crystal & symmetry & functional & logarithmic volume derivative of the magnetic moment & bulk modulus [GPa] \\
\hline
CuO$_8$Ta$_2$Zn$_2$ & C2/c, #15 & r²SCAN & -0.05 & 139 \\
Mn2RhSe4 & Cm & r²SCAN & 0.36 & 58.1 \\